Relaxed structures from a DFT study of Zr(NEtMe)4 adsorbed on bare β-Si3N4(0001)

They can include metastable forms and reference structures, such as a clean host or a free molecule. Learned potentials proposed many of the starting structures, and made any amorphous part.

A slab (C12H50N64Si45Zr), relaxed in r2SCAN+rVV10 with the first 60 atoms held:
172
Lattice="13.1581 0 0 -6.5791 11.3953 0 0 0 31" pbc="T T F"
H 10.907 0.976 5
H 6.859 1.361 5
H 1.971 1.461 5
H 4.328 4.775 5
H 0.28 5.159 5
H 8.55 5.26 5
H -2.251 8.573 5
H 6.859 8.957 5
H 1.971 9.058 5
H 4.546 1.866 5.36
H -0.657 2.727 5.36
H 9.268 3.005 5.359
H -2.033 5.664 5.36
H 5.922 6.525 5.36
H 2.689 6.803 5.359
H 4.546 9.463 5.36
H -0.657 10.323 5.36
H -3.89 10.602 5.359
N 8.772 0 6.197
Si 10.487 0.212 6.197
Si 7.731 1.379 6.197
Si 1.52 2.207 6.197
N -0.203 2.392 6.197
N 4.609 2.426 6.197
N 8.752 2.779 6.197
N 2.193 3.798 6.197
Si 3.908 4.011 6.197
Si 1.152 5.177 6.197
Si 8.099 6.006 6.197
N -1.97 6.225 6.197
N 6.376 6.191 6.197
N 2.173 6.577 6.197
N -4.386 7.597 6.197
Si -2.672 7.809 6.197
Si 7.731 8.975 6.197
Si 1.52 9.804 6.197
N -0.203 9.989 6.197
N 4.609 10.023 6.197
N -4.406 10.375 6.197
N 4.386 0 7.649
N 10.985 1.02 7.649
N 1.97 1.372 7.649
N 6.782 1.406 7.649
Si 5.059 1.591 7.649
Si -1.152 2.42 7.649
Si 9.251 3.586 7.649
N -2.193 3.799 7.649
N 4.406 4.818 7.649
N 0.203 5.205 7.649
N 8.549 5.171 7.649
Si -1.52 5.389 7.649
Si 5.427 6.218 7.649
Si 2.672 7.384 7.649
N 4.386 7.597 7.649
N -2.173 8.617 7.649
N 1.97 8.969 7.649
N 6.782 9.003 7.649
Si 5.059 9.188 7.649
Si -1.152 10.017 7.649
Si -3.908 11.183 7.649
N 8.757 0.008 9.091
Si 10.483 0.211 9.104
Si 7.737 1.403 9.06
Si 1.519 2.206 9.103
N -0.211 2.348 9.114
N 4.64 2.415 9.106
N 8.744 2.812 9.105
N 2.206 3.804 9.095
Si 3.924 3.992 9.061
Si 1.181 5.198 9.06
Si 8.076 6.003 9.059
N -1.923 6.209 9.12
N 6.352 6.169 9.104
N 2.169 6.625 9.121
N 8.771 7.585 9.094
Si -2.667 7.776 9.06
Si 7.73 8.979 9.106
Si 1.488 9.819 9.059
N -0.241 9.96 9.12
N 4.653 10.039 9.123
N -4.442 10.408 9.127
N 10.823 1.092 10.549
N 6.761 1.295 10.506
N 4.318 4.891 10.506
N 0.248 5.108 10.528
N 8.67 5.213 10.498
N -2.273 8.63 10.528
N 2.04 9.059 10.527
N 2.103 1.468 10.557
Si 5.029 1.569 10.623
Si -1.129 2.336 10.623
Si 9.285 3.573 10.622
Si -1.476 5.362 10.637
Si 5.426 6.251 10.622
Si 2.679 7.439 10.64
N 6.801 8.846 10.558
Si 5.115 9.263 10.646
Si -1.193 9.995 10.639
Si -3.996 11.196 10.649
N -2.138 3.762 10.671
N 4.397 7.665 10.683
N -2.254 11.364 10.681
Si 7.911 1.432 11.732
Si 3.854 3.826 11.729
Si 1.401 5.306 11.742
Si 7.979 6.136 11.725
Si -2.682 7.535 11.742
Si 1.302 9.969 11.741
Si 10.509 0.257 12.037
N -0.151 1.947 11.981
Si 1.508 2.2 12.009
N 4.651 2.462 11.996
N 8.676 2.814 11.995
N 6.401 6.093 11.981
Si 7.708 8.963 12.029
N -0.271 9.927 12.047
N 4.947 10.31 12.02
N -4.812 10.532 12.035
N -1.865 6.191 12.051
N 2.151 6.687 12.051
N -4.331 7.576 12.144
N 2.188 3.854 12.151
N 2.159 11.379 12.152
H 3.637 0.575 13.18
H -1.566 2.906 13.361
H 4.818 8.551 13.397
Zr -6.546 11.364 13.364
N 1.824 1.546 13.648
N 6.892 8.917 13.626
N 10.888 0.952 13.673
H 5.771 7.107 13.709
H 9.906 2.82 13.803
C 10.892 2.413 14.025
C 5.658 8.157 13.959
C 3.098 0.867 14.075
H 0.525 3.154 14.109
H -4.259 8.985 14.309
H 4.372 2.585 14.448
H 8.371 6.468 14.361
H 3.223 10.655 14.421
H 8.938 0.799 14.514
C 1.391 2.66 14.548
C 9.918 0.326 14.615
H -3.752 11.338 14.592
H 2.18 3.402 14.662
C 7.937 8.61 14.667
C 4.036 1.68 14.95
H 5.46 8.259 15.023
H 4.922 1.068 15.13
C 8.078 7.169 15.14
H 5.019 10.237 15.295
H 1.086 2.303 15.52
C 11.257 2.689 15.479
H 7.69 9.215 15.529
N -6.318 11.286 15.477
H 10.255 0.458 15.635
H -1.617 3.74 15.569
H 7.163 6.8 15.603
H -1.059 2.079 15.811
H 3.614 1.945 15.922
H 8.863 7.149 15.901
C 5.732 10.551 16.054
H 1.939 0.914 16.206
H 10.423 2.524 16.162
C 1.126 0.307 16.579
H 6.044 9.633 16.569
H 5.192 11.161 16.794
H -4.055 10.047 16.857
H 0.538 0.949 17.261
C -4.796 10.607 17.428
H -5.509 9.902 17.857
H -4.276 11.088 18.259

The free adsorbate (C12H32N4Zr), relaxed in r2SCAN+rVV10:
49
C12H32N4Zr
Zr -0.298 0.094 -0.175
C 1.373 -3.787 -0.232
C 0.042 -3.095 0.048
N -0.162 -1.88 -0.716
C -0.416 -2.103 -2.127
H 1.453 -4.101 -1.274
H 2.203 -3.111 -0.018
H 1.483 -4.678 0.391
H -0.01 -2.838 1.11
H -0.78 -3.803 -0.149
H -0.658 -1.154 -2.625
H 0.445 -2.528 -2.66
H -1.274 -2.774 -2.288
C 1.854 -0.688 3.26
C 1.187 0.48 2.537
N -0.055 0.131 1.87
C -1.153 -0.115 2.782
H 2.067 -1.495 2.556
H 1.217 -1.088 4.051
H 2.793 -0.373 3.719
H 1.011 1.298 3.256
H 1.884 0.87 1.786
H -0.988 -0.993 3.421
H -2.078 -0.292 2.225
H -1.331 0.745 3.445
C 3.609 0.843 -1.483
C 2.195 0.901 -2.057
N 1.173 1.207 -1.078
C 1.183 2.577 -0.606
H 3.665 0.087 -0.697
H 3.91 1.801 -1.057
H 4.331 0.585 -2.261
H 2.165 1.641 -2.874
H 1.957 -0.069 -2.506
H 0.369 2.739 0.117
H 1.03 3.297 -1.424
H 2.111 2.852 -0.087
C -3.301 2.984 -0.334
C -2.52 2.056 -1.263
N -2.191 0.769 -0.681
C -3.342 -0.092 -0.499
H -3.482 3.948 -0.815
H -2.741 3.158 0.588
H -4.27 2.561 -0.066
H -1.588 2.552 -1.557
H -3.096 1.912 -2.192
H -3.911 -0.21 -1.435
H -4.043 0.275 0.264
H -3.023 -1.092 -0.187
